Simulation summary

Within DFT (PBEsol), Na2CaBr4 (No. 12) is found to have a shear modulus (Hill average) of 6.70 GPa, a Young's modulus (Hill average) of 17.84 GPa, a highest zone-centre vibration of the computed cell of 227.2 cm⁻¹ and a Poisson's ratio (Hill average) of 0.330.